Simulation summary

1. TiMo$_{2}$B$_{2}$ (P4/mbm), (111) facet: r²SCAN specific surface energy 3.3 J m⁻²
2. Zr$_{6}$Pd$_{7}$Ga$_{16}$ (Fm$\bar{3}$m), (100) facet: r²SCAN specific surface energy 1.4 J m⁻²
3. Sc$_{2}$Pt$_{9}$Sb (P4/mmm), (112) facet: r2SCAN+rVV10 specific surface energy 2.0 J m⁻²
4. CaNiIn$_{4}$ (Cmcm), (010) facet, non-spin-polarized: r2SCAN+rVV10 specific surface energy 1.0 J m⁻²
5. Ga$_{2}$MoO$_{6}$ (P4$_{2}$/mnm), (110) facet: r²SCAN specific surface energy 0.6 J m⁻²
6. Cd$_{5}$Se$_{4}$S (R3m), (11$\bar{2}$3) facet: r²SCAN specific surface energy 0.5 J m⁻²
7. Y2Co2Si2C (C2/m), (001) surface: r²SCAN specific surface energy 1.4 J m⁻²
8. Ta$_{2}$Ni$_{3}$Ge (P6$_{3}$/mmc), (10$\bar{1}$3) facet: r²SCAN specific surface energy 2.5 J m⁻²
9. CaSbO$_{3}$ (R3), (01$\bar{1}$2) facet: r²SCAN specific surface energy 0.7 J m⁻²
10. GdPd$_{2}$Al$_{3}$ (P6/mmm), (10$\bar{1}$0) facet: r²SCAN specific surface energy 1.5 J m⁻²
11. MgZr$_{2}$Ga$_{2}$ (P4/mbm), (211) facet: r²SCAN specific surface energy 1.8 J m⁻²
12. ZrTaN2 (P4/mmm), (001) surface: r²SCAN specific surface energy 1.5 J m⁻²
13. Ti3N2 (Immm), (010) surface: r²SCAN specific surface energy 1.8 J m⁻²
14. Nb$_{5}$Si$_{3}$ (pentaniobium trisilicide) (I4/mcm), (310) facet: r²SCAN specific surface energy 2.6 J m⁻²
15. Mg2NiNb2O8 (C2/c), (100) surface: r²SCAN specific surface energy 1.1 J m⁻²
16. SrBiO$_{2}$(NO$_{3}$) (Cmcm), (010) facet: r²SCAN specific surface energy 0.5 J m⁻²
17. V6OsSi (Pm-3), (211) surface: r²SCAN specific surface energy 3.0 J m⁻²
18. PbZrF$_{6}$ (lead hexafluorozirconate) (C2/m), (11$\bar{1}$) facet: r²SCAN specific surface energy 0.4 J m⁻²
19. TiV$_{5}$C$_{6}$ (C2/m), (131) facet: r²SCAN specific surface energy 1.4 J m⁻²
20. ZrPdSn (F-43m), (110) surface: r²SCAN specific surface energy 1.8 J m⁻²
21. Bi$_{2}$SnTe$_{4}$ (R$\bar{3}$m), (0001) facet: r2SCAN+rVV10 specific surface energy 0.1 J m⁻²
22. LiPdIn$_{4}$ (I4/mcm), (110) facet: r2SCAN+rVV10 specific surface energy 0.8 J m⁻²
23. corundum-type Mg$_{4}$Nb$_{2}$O$_{9}$, (10$\bar{1}$1) facet: r²SCAN specific surface energy 1.3 J m⁻²
24. SbAsSe$_{3}$ (Pnma), (102) facet: r²SCAN specific surface energy 0.1 J m⁻²